Simulation summary

When BaTcO4Br [C2/m] is calculated with r²SCAN+rVV10, the average Bader charge of Ba is 1.67 e, the average Bader charge of Tc is 2.63 e, the average Bader charge of O is -0.89 e and the average Bader charge of Br is -0.75 e. When RbTl3I4 [Cmmm] is calculated with r²SCAN+rVV10, the energy separation between the two highest valence bands is 0.69 eV.